Calculated properties

Crystal; Case; Theory; Remark; Energy relative to the polar form [meV per 5-atom cell]
In2S3 (monolayer, structure type α-In2Se3); at -4% biaxial strain, in a form with sixfold metals and the middle anion centred (AbCaB), on the polar form's lattice; LDA; not checked against measurements; -154.25
Ga2Se3 (monolayer, structure type α-In2Se3); in a form with sixfold metals and the middle anion centred (AbCaB), on its own relaxed lattice; r2SCAN+rVV10; not checked against measurements; 420.46
α-phase In2Se3 monolayer; in a form with sixfold metals and the middle anion centred (AbCaB), on its own relaxed lattice; GGA-PBEsol; not checked against measurements; 32.75